* HCO on the (211) surface of rhodium precovered with 9.4 CO species per nm², 1.07 nm² cell: rev-vdW-DF2 shortest C–Rh bond length between adsorbate and surface 2.10 Å, shortest O–Rh bond length between adsorbate and surface 2.07 Å, C–H bond distance in the adsorbate 1.10 Å, C–O bond distance in the adsorbate 1.28 Å